DFT results

1T-VSe2 ((0001) in-plane biaxial strain of -0.8%) was studied in r2SCAN+D3(BJ), where its net magnetization equals 0.36 μB/atom.
Within HSE12, AgPtNiZn in I-4m2 (on the lattice of MgPtNiZn) is found to have a net magnetization of 0.23 μB/atom.
Mn3Si in Pm-3n was studied in HISS, where its net magnetization equals 3.12 μB/atom.
Within WC, Ba2TiMnO6 in Fm-3m (on the lattice of Ba2ZrMnO6) is found to have a net magnetization of 0.30 μB/atom.
Hf2CrMn3 in R-3m (uniaxially strained by +1.5% along [1-100]) was studied in DFT-r2SCAN (remark: doubtful), where its net magnetization equals 0.59 μB/atom.
AgNi2AlO4 in I-42m (at the lattice parameters of AgZn2AlO4) was studied in rVV10, where its net magnetization equals 0.50 μB/atom.
Within DFT-PBEsol, Co2Pt2CuAl in P4mm is found to have a net magnetization of 0.53 μB/atom.
Within LAK, MoPt3 in Pm-3m (at the lattice parameters of CrPt3) is found to have a net magnetization of 0.55 μB/atom.